Computed values

HSE06 hybrid DFT predicts that NaSi₂N₃ (space group Cmc2₁) (ε = -2.4% along [010], all other strain components zero) has a calculated E_gap of 6.0 eV.